Calculated properties

Formula & Symmetry & Case & Theory & Remark & Result \\
\hline
TiRhCuGa & F$\bar{4}$3m, no. 216 & +2.4% equibiaxial strain in (111) & r2SCAN & - & lattice parameter a 6.105 Å; calculated density 8.303 g/cm3; ⟨d$_{NN}$⟩ 2.546 Å; smallest first-neighbour distance of gallium 2.528 Å; largest Ga–ligand distance in the first coordination shell 2.681 Å; strain component in the direction normal to (111) -1.806 % \\
Rb$_{2}$ThAu$_{2}$Se$_{4}$ & C2/m, no. 12 & - & r2SCAN & - & ΔE$_{f}$ -1.2 eV per atom \\
Ba$_{2}$SrHf$_{3}$O$_{9}$ & P$\bar{3}$m1, no. 164 & - & r2SCAN & - & m$_{h}$* (harmonic average over directions) 1.229 mₑ \\
RuGe$_{2}$ & Pnnm, no. 58 & - & optPBE-vdW & - & ΔE$_{f}$ 0.0 eV per atom \\
La3FeRu2Co6 & C2/m & - & r2SCAN & - & average volume per atom 19 Å³ per atom \\
Ca$_{3}$Zn$_{3}$BiAs$_{2}$H$_{3}$ & R3, no. 146 & - & r2SCAN & without LO-TO splitting & ω$_{max}$(Γ) 1352 1/cm \\
Sc$_{3}$Sb$_{2}$S & Immm, no. 71 & - & HSE06 & - & lowest zone-center optical phonon frequency (negative if imaginary) 68.82 1/cm \\
YMnAl$_{2}$ & Cmcm, no. 63 & - & HSE12s & - & average volume per atom 21 Å³ per atom \\
Ta$_{3}$Te & Pm$\bar{3}$n, no. 223 & - & PBEsol & - & ΔE$_{f}$ 0.0 eV per atom \\
Ti$_{4}$Mo & C2/m, no. 12 & - & PET-OMAD-S (machine-learned potential) & - & compression modulus 119 GPa \\
TiRuCoGa & F$\bar{4}$3m, no. 216 & - & PBEsol & - & compression modulus 223 GPa \\
In$_{3}$Ga$_{3}$As$_{4}$Bi$_{2}$ & P3m1, no. 156 & - & r2SCAN & - & lowest zone-center optical phonon frequency (negative if imaginary) 20.20 1/cm \\